Computed values

MgCdTe2 (Amm2), uniaxial [010] strain of +3%, laterally clamped
functional: revM11
calculated electronic band gap: 6.2 eV

CdAl4As2P2S (Pm), -0.75% biaxial strain in the (001) plane
functional: HSE06
calculated electronic band gap: 2.1 eV

ScVTa2O8 (P2), +1.5% (001) biaxial strain
functional: PBEsol
mean density of states in a window of roughly ±0.4 eV centred on EF: 0.304 states/eV per atom
spin polarization near the Fermi level: 99.98 %
max. atomic spin moment ms: 1.755 μ_B
strain energy: 4.816 meV atom⁻¹
average of the two in-plane principal stresses (tension taken as positive): 4.787 GPa

TiNi3 (Fm-3m)
functional: EAM (force field)
remark: doubtful: the cell is unstable against strain in DFT
C11: 117.3 GPa
C12: 125.8 GPa
C44: 84.83 GPa